Simulation summary

When NaGdO2 in I41/amd is calculated with MACE-MPA-0 (machine-learned potential), the lowest zone-center optical phonon frequency (negative if imaginary) is 68.35 1/cm.
We ran EAM (force field) on Ni3Pd in #12 and found that its lowest zone-center optical phonon frequency (negative if imaginary) is 91.62 1/cm.
We ran PET-OMat-S (machine-learned potential) on ZnFe2HfO6 in R3 and found that its lowest zone-center optical phonon frequency (negative if imaginary) is 110.7 1/cm.
When GaAs in #194 (fixed AlAs cell) is calculated with r2SCAN, the lowest zone-center optical phonon frequency (negative if imaginary) is 77.66 1/cm.